r2SCAN gives Mg3S3SeZn [Amm2, No. 38] (remark: doubtful: it includes the strain energy of another functional's geometry) an alloy formation enthalpy from the Cmmm parent compounds Mg3ZnS4 and Mg3ZnSe4 of 15.31 meV per atom.